Calculated properties

PbSnO2 (P4mm, No. 99) / HSE06@PBE / computed E_gap: 1.23 eV
PtPd2NiSi4 (Pm, No. 6) / revTPSS / computed E_gap: 0.00 eV